First-principles data

compound; symmetry; case; method; remark; result
SnNi2Gd2Ge; P-6m2; 1/1 superlattice; r2SCAN; -; "average DOS within approximately ±0.4 eV of the Fermi level 0.637 states/eV per atom; spin polarisation near the Fermi level 0.36 %; max. atomic spin moment ms 6.813 μB"
Ga2RuIr; Fm-3m; -; optB88-vdW; -; average DOS within approximately ±0.4 eV of the Fermi level 0.382 states/eV per atom
Co3Fe3Pd2Pt2; Pmm2; 1/1 superlattice; HSE06; -; "average DOS within approximately ±0.4 eV of the Fermi level 0.379 states/eV per atom; spin polarisation near the Fermi level -41.92 %; max. atomic spin moment ms 3.441 μB"
Al2GaInSb2As2; P222; 2/2 superlattice; PBEsol; -; average DOS within approximately ±0.4 eV of the Fermi level 0.378 states/eV per atom
alpha-PtZr; -; -; PBEsol; -; average DOS within approximately ±0.4 eV of the Fermi level 0.529 states/eV per atom
Y2PdAl; Amm2; -; r2SCAN; -; average DOS within approximately ±0.4 eV of the Fermi level 0.858 states/eV per atom
ScTi3P2; I4mm; -; PBEsol; -; average DOS within approximately ±0.4 eV of the Fermi level 0.743 states/eV per atom
Ni4AlGaSi2Ge4; P1; 1 + 1 superlattice; HISS; -; average DOS within approximately ±0.4 eV of the Fermi level 0.174 states/eV per atom
AgCuCo2W2Ti2; Pm; 2/2 superlattice; HSE06; -; average DOS within approximately ±0.4 eV of the Fermi level 0.484 states/eV per atom
TiZrLa2Si2; P-4m2; -; rSCAN; -; average DOS within approximately ±0.4 eV of the Fermi level 1.128 states/eV per atom
Yb2Eu2Bi2O; I4/mmm; 1 + 1 superlattice; TASK; 4f moments left out; "average DOS within approximately ±0.4 eV of the Fermi level 1.465 states/eV per atom; spin polarisation near the Fermi level 99.93 %; max. atomic spin moment ms 6.618 μB"
NiMnSe2; P-4m2; -; optPBE-vdW; -; average DOS within approximately ±0.4 eV of the Fermi level 0.838 states/eV per atom
CoTa2; I4/mcm; -; LAK; -; average DOS within approximately ±0.4 eV of the Fermi level 0.906 states/eV per atom
Ru2TiTa; Pmma; 1/1 superlattice; revTPSS; -; average DOS within approximately ±0.4 eV of the Fermi level 0.714 states/eV per atom
LaAmI6; P-3; 2 + 2 superlattice; PBEsol; doubtful; "average DOS within approximately ±0.4 eV of the Fermi level 1.105 states/eV per atom; spin polarisation near the Fermi level 81.64 %"
Zn3Ir3Co2; Pmmm; 1 + 1 superlattice; PBEsol; -; "average DOS within approximately ±0.4 eV of the Fermi level 1.228 states/eV per atom; spin polarisation near the Fermi level -38.93 %; max. atomic spin moment ms 1.446 μB"